First-principles data

- the gas-phase dissociative ionization e⁻ + Cr(CO)4(N2) → Cr(CO)3(N2)⁺ + CO + 2 e⁻: PBE0-D3(BJ)//ωB97X-D3(BJ) thermochemical threshold energy at 0 K 8.24 eV
- copper in Fm-3m, no. 225, Ni_Cu–S_Cu defect pair, supercell of 108 sites, pair distance 2.21 Å, ideal sites 2.53 Å apart, 4 shared host neighbours: r2SCAN change in the relaxation volume on pairing 0.2 Å³, largest displacement of a host atom 0.06 Å, Bader charge of Ni 0.02 e, shortest Ni-Cu distance 2.52 Å, displacement of Ni off the lattice site 0.00 Å, Bader charge of S -0.72 e
- Sr/Ge co-doped rocksalt AlN with 4.17% Sr and 4.17% Ge on the cation sites, σ = 0, single SQS configuration, Al₄₄Sr₂Ge₂N₄₈: r2SCAN (remark: not checked against measurements) lattice constant a 4.110 Å
- gallium monophosphide, Li substitutional on Ga (LiGa), charge -1, spin 1/2, about C3v symmetry, nucleus: P with 4 Ga at 2.36 to 2.38 Å, 3.75 Å from the atom with the most spin, mean of 3 alike: HSE06 (remark: the isotropic part lacks core polarization) principal ³¹P hyperfine value (smallest in size) 5.53 MHz, principal ³¹P hyperfine value (middle in size) 6.16 MHz, principal ³¹P hyperfine value (largest in size) 70.0 MHz